Computed values

FeSn2 in I4/mcm | r2SCAN | average Bader volume per Fe atom 13.9 Å3 | average Bader volume per Sn atom 21.9 Å3
TaRuS4 in Pmn21 | r²SCAN+rVV10 | average Bader volume per Ru atom 13.3 Å3 | average Bader volume per Ta atom 11.5 Å3 | average Bader volume per S atom 22.2 Å3
C4H5LiO2 in C2/c | r²SCAN+rVV10 | average Bader volume per Li atom 3.1 Å3 | average Bader volume per H atom 6.7 Å3 | average Bader volume per C atom 9.4 Å3 | average Bader volume per O atom 16.2 Å3
PtCuAuZn in Pmmm | r2SCAN | average Bader volume per Pt atom 18.2 Å3 | average Bader volume per Cu atom 10.8 Å3 | average Bader volume per Au atom 17.8 Å3 | average Bader volume per Zn atom 10.5 Å3